Simulation summary

## ZrSnS4, sheet
HSE06 results
calculated smallest direct gap: 1.726 eV

## Mg$_{2}$ZnO$_{3}$ in #156, under biaxial strain of -1.6% in the (0001) plane
mBJ results
calculated smallest direct gap: 3.781 eV

## CdSn$_{3}$O$_{4}$ in #99
PBE0@PBE results
calculated smallest direct gap: 2.423 eV

## ordered Sn$_{0.5}$Ge$_{0.5}$S$_{2}$ in #82, uniaxial [100] strain of +0.8%
PBE results
calculated smallest direct gap: 2.065 eV

## ordered Sn$_{0.25}$Si$_{0.75}$ in #160
r2SCAN results
calculated smallest direct gap: 0.638 eV

## Li2H6SeSO10 in P1, +0.8% biaxial strain in the (010) plane
r2SCAN+D3(BJ)-ATM results
remark: doubtful: this method may have relaxed the cell to another structure than the given one
calculated smallest direct gap: 4.824 eV

## RbNbS$_{3}$ in #38
HSEsol results
remark: doubtful: the step to a band edge, which was taken from another method's bands, may not hold here
calculated smallest direct gap: 1.666 eV

## S in #148
rev-vdW-DF2 results
calculated smallest direct gap: 1.878 eV